[r²SCAN + spin-orbit coupling] GaCr2V3 [No. 123]: magnetic anisotropy energy density = -0.41 MJ/m³, magnetocrystalline energy = -0.041 meV per magnetic atom
[r²SCAN + spin-orbit coupling] MnPtAu2 [I4/mmm]: magnetic anisotropy energy density = -0.62 MJ/m³, magnetocrystalline energy = -0.25 meV per magnetic atom
[r²SCAN + spin-orbit coupling] Zn2RhNi6 [No. 12]: magnetic anisotropy energy density = 0.25 MJ/m³, magnetocrystalline energy = 0.023 meV per magnetic atom, anisotropy field = 1.5 T, magnetic hardness parameter √(K/(μ₀M_s²)) = 1.34, theoretical limit of the magnetic energy product (BH)_max = 34 kJ/m³
[r²SCAN + spin-orbit coupling] IrMn2Ti3 [No. 123]: magnetic anisotropy energy density = -0.016 MJ/m³, magnetocrystalline energy = -0.0042 meV per magnetic atom
[r²SCAN + spin-orbit coupling] calcite-type FeBO3: magnetic anisotropy energy density = -0.12 MJ/m³, magnetocrystalline energy = -0.033 meV per magnetic atom
[r²SCAN + spin-orbit coupling] NbCrN [No. 129]: magnetic anisotropy energy density = 0.11 MJ/m³, magnetocrystalline energy = 0.024 meV per magnetic atom
[r²SCAN + spin-orbit coupling] VBi3Na4Se8 [No. 166]: magnetic anisotropy energy density = -0.097 MJ/m³, magnetocrystalline energy = -0.24 meV per magnetic atom
[r²SCAN + spin-orbit coupling] AlFe3Sc2 [No. 166]: magnetic anisotropy energy density = 0.54 MJ/m³, magnetocrystalline energy = 0.10 meV per magnetic atom
[r²SCAN + spin-orbit coupling] IrRh2Fe [No. 119]: magnetic anisotropy energy density = 0.20 MJ/m³, magnetocrystalline energy = 0.068 meV per magnetic atom
[r²SCAN + spin-orbit coupling] ZnNi16Y2 [No. 160]: magnetic anisotropy energy density = 0.99 MJ/m³, magnetocrystalline energy = 0.091 meV per magnetic atom, anisotropy field = 6.9 T, magnetic hardness parameter √(K/(μ₀M_s²)) = 3.08, theoretical limit of the magnetic energy product (BH)_max = 26 kJ/m³
[r²SCAN + spin-orbit coupling] NiV3P4 [No. 6]: magnetic anisotropy energy density = 0.0006 MJ/m³, magnetocrystalline energy = 0.0001 meV per magnetic atom
[r²SCAN + spin-orbit coupling] Ti3CrMg2S8 [No. 166]: magnetic anisotropy energy density = 0.062 MJ/m³, magnetocrystalline energy = 0.027 meV per magnetic atom, anisotropy field = 0.61 T, magnetic hardness parameter √(K/(μ₀M_s²)) = 1.10, theoretical limit of the magnetic energy product (BH)_max = 13 kJ/m³
[r²SCAN + spin-orbit coupling] ordered VTe0.5Se1.5 [No. 6]: magnetic anisotropy energy density = 0.052 MJ/m³, magnetocrystalline energy = 0.021 meV per magnetic atom
[r²SCAN + spin-orbit coupling] Mn4CuO8 [No. 12]: magnetic anisotropy energy density = 1.31 MJ/m³, magnetocrystalline energy = 0.25 meV per magnetic atom, anisotropy field = 3.3 T, magnetic hardness parameter √(K/(μ₀M_s²)) = 1.29, theoretical limit of the magnetic energy product (BH)_max = 197 kJ/m³
[r²SCAN + spin-orbit coupling] Ga5Ru6Cr [No. 65]: magnetic anisotropy energy density = 0.22 MJ/m³, magnetocrystalline energy = 0.22 meV per magnetic atom
[r²SCAN + spin-orbit coupling] VRu [P2/m]: magnetic anisotropy energy density = 0.088 MJ/m³, magnetocrystalline energy = 0.022 meV per magnetic atom
[r²SCAN + spin-orbit coupling] In2Pd3Mn [No. 123]: magnetic anisotropy energy density = -0.22 MJ/m³, magnetocrystalline energy = -0.14 meV per magnetic atom
[r²SCAN + spin-orbit coupling] ZnPd14Ni [No. 38]: magnetic anisotropy energy density = 0.11 MJ/m³, magnetocrystalline energy = 0.16 meV per magnetic atom
[r²SCAN + spin-orbit coupling] Zn2Rh4FeV [No. 123]: magnetic anisotropy energy density = 0.0025 MJ/m³, magnetocrystalline energy = 0.0017 meV per magnetic atom
[r²SCAN + spin-orbit coupling] ordered Zr0.75Ti0.25Zn [No. 123]: magnetic anisotropy energy density = -0.014 MJ/m³, magnetocrystalline energy = -0.013 meV per magnetic atom
[r²SCAN + spin-orbit coupling] SnPd6Fe [No. 123]: magnetic anisotropy energy density = -0.11 MJ/m³, magnetocrystalline energy = -0.082 meV per magnetic atom
[r²SCAN + spin-orbit coupling] CuCoZr4 [No. 123]: magnetic anisotropy energy density = -0.22 MJ/m³, magnetocrystalline energy = -0.16 meV per magnetic atom
[r²SCAN + spin-orbit coupling] Pt5PdV4 [No. 123]: magnetic anisotropy energy density = -1.53 MJ/m³, magnetocrystalline energy = -0.34 meV per magnetic atom
[r²SCAN + spin-orbit coupling] NbFeRh2 [P4/mmm]: magnetic anisotropy energy density = 0.36 MJ/m³, magnetocrystalline energy = 0.13 meV per magnetic atom, anisotropy field = 1.6 T, magnetic hardness parameter √(K/(μ₀M_s²)) = 1.22, theoretical limit of the magnetic energy product (BH)_max = 60 kJ/m³
[r²SCAN + spin-orbit coupling] TiNi4As2 [P42/mnm]: magnetic anisotropy energy density = 0.096 MJ/m³, magnetocrystalline energy = 0.053 meV per magnetic atom
[r²SCAN + spin-orbit coupling] NiPd4Au3 [I4/mmm]: magnetic anisotropy energy density = 0.018 MJ/m³, magnetocrystalline energy = 0.014 meV per magnetic atom, spin part of the magnetisation = 0.16 T
[r²SCAN + spin-orbit coupling] Au12Ag3Cr [No. 123]: magnetic anisotropy energy density = 0.22 MJ/m³, magnetocrystalline energy = 0.39 meV per magnetic atom
[r²SCAN + spin-orbit coupling] Ir4Rh3Ni4 [No. 71]: magnetic anisotropy energy density = 0.44 MJ/m³, magnetocrystalline energy = 0.13 meV per magnetic atom
[r²SCAN + spin-orbit coupling] AlMnNi2 [No. 139]: magnetic anisotropy energy density = -0.27 MJ/m³, magnetocrystalline energy = -0.027 meV per magnetic atom
[r²SCAN + spin-orbit coupling] TaWMn4 [P-3m1]: magnetic anisotropy energy density = 8.31 MJ/m³, magnetocrystalline energy = 1.1 meV per magnetic atom
[r²SCAN + spin-orbit coupling] Mn2VTi [No. 123]: magnetic anisotropy energy density = 0.061 MJ/m³, magnetocrystalline energy = 0.0068 meV per magnetic atom, anisotropy field = 0.71 T, magnetic hardness parameter √(K/(μ₀M_s²)) = 1.29, theoretical limit of the magnetic energy product (BH)_max = 9 kJ/m³
[r²SCAN + spin-orbit coupling] Zn2Pd5Ni [No. 55]: magnetic anisotropy energy density = 0.026 MJ/m³, magnetocrystalline energy = 0.019 meV per magnetic atom